Calculated properties

ordered Cd₀.₈Hg₀.₂Te [I4̄m2, no. 119]; Stillinger-Weber (force field); elastic stiffness coefficient c44 22.14 GPa; VRH Poisson's ratio 0.308; polycrystalline longitudinal elastic wave velocity v_l 3.273 km s⁻¹; transverse wave speed c_T in a polycrystalline solid 1.724 km s⁻¹; elastic Debye temperature θ_D 177.3 K
HfCoGe2 [P4/nmm], Sc substituting for Hf, 1 in 8; PBEsol; DOS near E_F (about ±0.4 eV) 0.537 states/eV per atom